DFT results

- Co4Ni2Zn2C (P4/mmm): PBEsol+DMFT largest lasting moment of a d shell in the paramagnet 1.189 μB, largest instantaneous moment of a d shell 1.679 μB, mass enhancement of the quasiparticles 3.146
- CrPt3 (I4/mmm), Pt-site Co (Co_Pt) (site 1 of 2), 1 in every 24 substituted: PBEsol+DMFT largest lasting moment of a d shell in the paramagnet 3.407 μB, largest instantaneous moment of a d shell 3.683 μB
- ZrNb2Al (P4/mmm): PBEsol+DMFT largest lasting moment of a d shell in the paramagnet 0.139 μB, largest instantaneous moment of a d shell 1.737 μB
- FeCo2(001) (C2/m), slab thickness = 7.9 Å: PBEsol+DMFT largest lasting moment of a d shell in the paramagnet 2.285 μB, largest instantaneous moment of a d shell 2.611 μB